SG4 gives Sn3Ge3SeS3Te2 [Cm] (remark: doubtful: it includes the strain energy of another functional's geometry) an energy of mixing from Sn3Ge3Se4Te2 and Sn3Ge3S4Te2 in the Cm structure of 5.955 meV/atom. DFT (r2SCAN) gives Sn3Ge3Se2S2Te2 [Cm] (remark: doubtful: it includes the strain energy of another functional's geometry) an energy of mixing from Sn3Ge3Se4Te2 and Sn3Ge3S4Te2 in the Cm structure of 3.712 meV/atom. DFT (r2SCAN) predicts that Sn3Ge3Se3STe2 [Cm] (remark: doubtful: it includes the strain energy of another functional's geometry) has an energy of mixing from Sn3Ge3Se4Te2 and Sn3Ge3S4Te2 in the Cm structure of -2.100 meV/atom.